Simulation summary

With r2SCAN, we obtain for Rb2Na2Mg3ZnAs4 (space group Fmm2) (remark: doubtful) a directionally averaged hole effective mass (harmonic mean) of 0.583 m₀.
Calculations on CdMn2TiO6 (space group R3) with r2SCAN (remark: doubtful) yield a directionally averaged hole effective mass (harmonic mean) of 1.143 m₀.
With r2SCAN, we obtain for cubic NaSrAs (space group F$\bar{4}$3m, No. 216) (remark: doubtful) a directionally averaged hole effective mass (harmonic mean) of 1.282 m₀.
Calculations on Li3H3ICl2Br3 (space group Cm) with r2SCAN (remark: doubtful) yield a directionally averaged hole effective mass (harmonic mean) of 0.972 m₀.
Calculations on tetragonal YSbV$_2$O$_8$ (space group I$\bar{4}$m2, No. 119) with LDA yield a directionally averaged hole effective mass (harmonic mean) of 1.320 m₀.
With r2SCAN, we obtain for trigonal GaAl$_5$PAs$_5$ (space group P3m1, No. 156) a directionally averaged hole effective mass (harmonic mean) of 0.297 m₀.
With r2SCAN, we obtain for rhombohedral InAlO$_3$ (space group R32, No. 155) (remark: doubtful) a directionally averaged hole effective mass (harmonic mean) of 1.748 m₀.
With MS1, we obtain for triclinic CaCd$_2$Al$_2$Se$_6$ (space group P1, No. 1) a directionally averaged hole effective mass (harmonic mean) of 1.244 m₀.
With AM05, we obtain for tetragonal MgAg$_2$SiTe$_4$ (space group I$\bar{4}$, No. 82) a directionally averaged hole effective mass (harmonic mean) of 0.266 m₀.
Calculations on orthorhombic CaCd$_2$Zn$_2$Te$_5$ (space group Imm2, No. 44) with PBEsol yield a directionally averaged hole effective mass (harmonic mean) of 0.603 m₀.
With PBEsol, we obtain for orthorhombic ordered Cs$_{0.5}$Li$_{0.5}$TaO$_3$ (space group Pmm2, No. 25) (remark: doubtful) a directionally averaged hole effective mass (harmonic mean) of 2.102 m₀, a G$_H$ of 69.69 GPa, a Hill Young's modulus E$_H$ of 174.5 GPa, a polycrystalline Poisson's ratio ν (Hill average) of 0.252, a polycrystalline longitudinal sound velocity of 5.295 km s⁻¹ and a transverse acoustic velocity v$_T$ in polycrystalline form of 3.050 km s⁻¹.
With r2SCAN, we obtain for trigonal ordered K$_{0.5}$Na$_{0.5}$AgTe (space group P$\bar{3}$m1, No. 164) a directionally averaged hole effective mass (harmonic mean) of 0.191 m₀.